Simulation summary

## IrNi4 (I4/m)
HSE06 results
formation energy: -0.05 eV per atom

## YTlSe2 (P63/mmc)
r2SCAN results
formation energy: -1.62 eV per atom

## LiNa2CuO2 (I4/mmm)
LDA results
remark: doubtful: it includes the strain energy of another functional's geometry
formation energy: -1.33 eV per atom

## NbNi6Ge (P-6m2)
PBEsol results
formation energy: -0.25 eV per atom